SrGeOS in Pbcm by r²SCAN => ΔEf -1.84 eV per atom
TlVAsI6 in P312 by r²SCAN+U+rVV10 => ΔEf -0.46 eV per atom
CsAgBaBr4 in P21/m by r²SCAN+rVV10 => ΔEf -1.78 eV per atom
Li₅PtO₄ in P-1 by r²SCAN => ΔEf -1.65 eV per atom
TlCdInBr₄ in P2₁/m by r²SCAN+rVV10 => ΔEf -0.88 eV per atom
Tl₃Y₃SnS₈ in R-3m by r²SCAN+rVV10 => ΔEf -1.46 eV per atom
Tl₂MgHfO₆ in R3 by r²SCAN => ΔEf -2.07 eV per atom
Sr₄MgGa₃ in Pmm2 by r²SCAN => ΔEf -0.34 eV per atom
KLiFeCl4 in P21 by r²SCAN+U+rVV10 => ΔEf -1.72 eV per atom
RhV₃Te₈ in C2/m by r²SCAN+rVV10 => ΔEf -0.44 eV per atom
BaAgIn₂ in R-3m by r²SCAN => ΔEf -0.41 eV per atom
BaPdP2 in Cmcm by r²SCAN => ΔEf -0.88 eV per atom
LaAlSn in P3m1 by r²SCAN => ΔEf -0.69 eV per atom
YAgP2S6 in P-31c by r²SCAN+rVV10 => ΔEf -0.83 eV per atom
Sr₂PtP in P2₁/m by r²SCAN+rVV10 => ΔEf -1.03 eV per atom
LaSc₃Zn₂ in P4/mmm by r²SCAN => ΔEf -0.24 eV per atom
Y₃NiRh₂ in P-3m1 by r²SCAN => ΔEf -0.68 eV per atom
Lu2MgFeO6 in P-1 by r²SCAN+U => ΔEf -2.91 eV per atom
TlMnPuBr₆ in P-31c by r²SCAN+U+rVV10 => ΔEf -1.46 eV per atom
Eu₂RhSbO₇ in Imma by r²SCAN => ΔEf -2.27 eV per atom
Ba2Pt4Bi3Sb in P-4m2 by r²SCAN+rVV10 => ΔEf -0.71 eV per atom
Mg₂TaMoO₆ in R3 by r²SCAN+U => ΔEf -2.85 eV per atom
Cs₄SrSn₃Te₉ in R3 by r²SCAN+rVV10 => ΔEf -0.91 eV per atom
Tl₂SrPbO₆ in R3 by r²SCAN => ΔEf -1.32 eV per atom